First-principles data

With r²SCAN, we obtain for AlMo$_{5}$ [Cmmm, No. 65] an average volume per atom of 15.5 Å^3/atom.

With HSE06, we obtain for Ge$_{2}$Ir$_{2}$U [I4/mmm, No. 139] (biaxial ε$_{∥}$ = +1%, (001) plane) (remark: not the ground state) a magnetic moment per atom of 0.60 μB per atom.

With PBEsol+U, we obtain for Li2NiO2 [P-3m1] (spins 120° spiral) a calculated band gap of 3.42 eV.

Calculations on K$_{2}$PRb [Pm$\bar{3}$m, No. 221] with PBEsol yield an electronic density of states near the Fermi level (within about 0.4 eV) of 0.467 states/eV per atom, a maximum zone-centre vibrational frequency of the computational cell of 231.8 cm⁻¹ and an energy relative to the Fm$\bar{3}$m ordering of 175.9 meV atom⁻¹.

With r²SCAN, we obtain for TaRuCu4 [F-43m] a VRH Poisson's ratio of 0.336, a v$_{L}$ (polycrystal) of 5.290 km s⁻¹, an aggregate shear-wave velocity V$_{S}$ of 2.630 km s⁻¹ and an elastic Debye temperature θ$_{D}$ of 378.2 K.

Calculations on Fe$_{4}$Ni$_{3}$Pt [C2, No. 5] with HSE06 yield a magnetic moment per atom of 1.90 μB per atom.

With PBEsol, we obtain for N$_{2}$NbTa [Pmma, No. 51] a calculated band gap of 0.00 eV.

With rMS-RPBEl, we obtain for Fe$_{4}$N$_{3}$ [I4/mmm, No. 139] (antiferromagnetic order between adjacent (100) planes) (remark: doubtful: it includes the strain energy of another functional's geometry) a ΔE relative to the FM-initialized calculation of 21.59 meV per Fe atom.